Calculated properties

Formula, Symmetry, Case, Functional, Remark, Result
PdSi (palladium monosilicide), No. 62, "unsupported (001) film with a thickness of 1.84 nm, made, atomic layers: 24, termination: Si on Pd (both surfaces), as-cut outer layer spacing: 0.73 Å, temperature: 300 K, current direction: [010], projection: atomic spheres", r²SCAN, -, "layer-resolved ballistic conductance fraction (layer 7 from the top, Pd plane) 5.8 %; layer-resolved ballistic conductance fraction (layer 8 from the top, Si plane) 2.3 %; layer-resolved ballistic conductance fraction (layer 9 from the top, Si plane) 2.1 %; layer-resolved ballistic conductance fraction (layer 10 from the top, Pd plane) 5.1 %; layer-resolved ballistic conductance fraction (layer 11 from the top, Pd plane) 5.5 %; layer-resolved ballistic conductance fraction (layer 12 from the top, Si plane) 2.1 %"
VSi2 (vanadium disilicide), No. 180, "unsupported (0001) film with a thickness of 1.48 nm, made, 7-layer slab at 300 K, current in the [11-20] direction, from site projections within atomic spheres", r²SCAN, "magnetic here, unlike the bulk, perhaps spuriously", proportion of the total ballistic conductance G_bal on the V and Si atoms of plane 1 from the top 13.5 %; proportion of the total ballistic conductance G_bal on the V and Si atoms of plane 2 from the top 16.2 %; proportion of the total ballistic conductance G_bal on the V and Si atoms of plane 3 from the top 16.7 %; proportion of the total ballistic conductance G_bal on the V and Si atoms of plane 4 from the top 15.3 %; proportion of the total ballistic conductance G_bal on the V and Si atoms of plane 5 from the top 16.4 %; proportion of the total ballistic conductance G_bal on the V and Si atoms of plane 6 from the top 11.4 %
AuAl2 (purple plague), No. 225, "free-standing [100] NW (diameter 0.96 nm), 24 atoms per unit cell, composition Al16Au8, T = 300 K, transport along the wire axis, projected onto atomic spheres", r²SCAN, -, G_undercoordinated/G_total (ballistic) 68.0 %
CoSi, P213, "free-standing 1.77 nm thick (111) film, 28 atomic layers, unlike faces with the top one Co-terminated and cut 0.71 Å above the next Si layer, 300 K, current along [10-1], by projection on atomic spheres", r²SCAN, "magnetic here, unlike the bulk, perhaps spuriously; functionals differ widely on its moments", "layer-resolved ballistic conductance fraction (layer 25 from the top, Co plane) 3.3 %; layer-resolved ballistic conductance fraction (layer 26 from the top, Si plane) 1.7 %; layer-resolved ballistic conductance fraction (layer 27 from the top, Co plane) 18.1 %; layer-resolved ballistic conductance fraction (layer 28 from the top, Si plane) 2.1 %"